Compound, Symmetry, System, Method, Result
monoclinic HfO2, P21/c, "La-Cu pair (La_Hf–Cu_i), in the q = -2 charge state", r²SCAN, "Bader charge on a single O atom at 3.7 Å from the defect centre, the lower of 2 distinct values there -1.36 e; partial charge q from Bader analysis of one O atom 3.7 Å away from the defect center, the higher in signed value of 2 types there -1.30 e; Bader charge on a single Hf atom at 3.9 Å from the defect centre 2.49 e; Bader charge on a single O atom at 4.2 Å from the defect centre -1.31 e; Bader charge on a single O atom at 4.6 Å from the defect centre -1.30 e; Bader charge on a single Hf atom at 5.3 Å from the defect centre 2.63 e"
monoclinic ZrO2, P21/c, "C-Ti pair (CO–TiZr), defect charge +2, O site with CN = 3, host d(O–Zr) = 2.05–2.16 Å", r²SCAN, Bader charge on a single O atom at 3.5 Å from the defect centre -1.36 e; Bader charge on a single Zr atom at 4.1 Å from the defect centre 2.67 e; Bader charge on a single O atom at 4.2 Å from the defect centre -1.35 e
alpha-Al2O3, -, "Y-H pair (Y_Al–H_i), in the q = +1 charge state", r²SCAN, "Bader charge on a single O atom at 2.7 Å from the defect centre -1.66 e; Bader charge on a single Al atom at 2.7 Å from the defect centre 2.51 e; Bader charge on a single O atom at 2.8 Å from the defect centre -1.60 e; Bader charge on a single O atom at 2.9 Å from the defect centre -1.67 e; Bader charge on a single O atom at 3.4 Å from the defect centre, the lower of 2 distinct values there -1.67 e; partial charge q from Bader analysis of one O atom 3.4 Å away from the defect center, the higher in signed value of 2 types there -1.59 e"